Crystal, Symmetry, Functional, Absorption of a small sphere in water (400 to 700 nm) [μm²/μm³], Absorption of a small sphere in water (700 to 1350 nm) [μm²/μm³]
Sr2Ag2Zn3, C2/m, r²SCAN, 32, 4.8
Mg3Pd2Ga3, Cmcm, r²SCAN, 20, 2.6
Hf2PdSb, P21/m, r²SCAN, 13, 7.4
ScHfRhGa, P4mm, r²SCAN, 15, 5.1